Computed values

| Formula | Symmetry | System | Theory | Remark | Static dielectric constant | expt. |
|---|---|---|---|---|---|---|
| orthorhombic InNbO4 | Pnc2 | +2.4% (001) biaxial strain | PBEsol | - | 23.6 | - |
| orthorhombic ordered BaSe0.25Te0.75 | Pmmm | -2.4% (001) biaxial strain | r2SCAN | - | 12.0 | - |
| tetragonal RbNa2SbO4 | I-42m | +2% (001) biaxial strain | r2SCAN+D3(BJ) | - | 6.4 | - |
| cubic BaLu2S4 | Fd-3m | - | r2SCAN+D3(BJ)-ATM | - | 12.5 | - |
| AlPOTeSe2 | P1 | - | r2SCAN | - | 7.8 | - |
| triclinic ZnAlGaSe2STe | P1 | - | r2SCAN | - | 9.3 | - |
| Mg2CdZnO4 | P-42m | - | r2SCAN | - | 7.4 | - |
| rhombohedral CdGaPSe | R3m | - | PBEsol | doubtful | 13.4 | - |
| CsSr2O6I | R3 | - | r2SCAN | - | 9.5 | - |
| orthorhombic BeHgZnS3 | Imm2 | -1.5% (100) biaxial strain | r2SCAN+D4 | - | 14.1 | - |
| monoclinic ordered ZnSe0.6S0.2Te0.2 | Cm | +2% (001) biaxial strain | r2SCAN | - | 10.0 | - |
| orthorhombic SrPbSn2O6 | Imm2 | - | PBEsol | - | 44.7 | - |
| trigonal BaCd2O3 | P-3m1 | - | PBEsol | doubtful | 24.6 | - |
| rhombohedral SrThBr6 | R-3 | -1% (0001) biaxial strain | r2SCAN | - | 7.3 | - |
| Ba2GaTaO6 | Fm-3m | - | PBEsol | - | 28.3 | - |
| trigonal Th2As2Se | P-3m1 | - | r2SCAN | doubtful | 39.1 | - |
| monoclinic In3SiCN3 | Pm | - | PBEsol | doubtful | 13.0 | - |
| rhombohedral ordered In0.2Sc0.2Al0.6N | R3m | lattice fixed to that of InGaAl3N5 | r2SCAN | - | 9.5 | - |
| monoclinic Sr2SnO2SeS | Cm | - | r2SCAN | - | 17.5 | - |
| tetragonal BaLa2ZnSe5 | I4/mcm | - | r2SCAN | - | 22.4 | - |
| monoclinic HfO2 | P2_1/c | [100], [010] shear strain component = +3% | PBEsol | - | 18.5 | unstrained HfO2 (monoclinic, P21/c): static permittivity = 17 |
| monoclinic CaTl2I4 | C2/m | under uniaxial strain of -3.6% in the [010] direction, other dimensions fixed | PBEsol | - | 12.5 | - |
| orthorhombic GaAl2N3 | Imm2 | pressurized to 10 GPa | r2SCAN | - | 8.1 | - |
| rhombohedral LaGaO3 | R-3c | - | PBEsol | - | 34.5 | LaGaO3 (perovskite, Pnma): static permittivity = 25 (298 K) |
| hexagonal WN2 | P-6m2 | +1.2% (10-10) biaxial strain | r2SCAN | - | 13.6 | - |
| tetragonal ordered Mg0.5Cd0.25Zn0.25Te | P-42m | - | PBEsol+U | - | 9.6 | - |
| cubic NaCsTe | F-43m | - | PBEsol | - | 9.7 | - |
| trigonal CsTl2I3 | P-3m1 | - | PBEsol | - | 11.9 | - |
| LiZnPO4 | I-4 | - | PBEsol | - | 5.7 | - |
| orthorhombic ordered Zn0.25Mg0.75Se0.25Te0.75 | Pmm2 | - | r2SCAN | - | 8.2 | - |
| monoclinic ordered Cd0.2Mg0.6Zn0.2S0.4Te0.6 | Cm | -2.4% (001) biaxial strain | PBEsol | doubtful | 9.1 | - |
| rhombohedral Hf3Ge3N8 | R-3m | - | r2SCAN+D3(BJ)-ATM | - | 23.6 | - |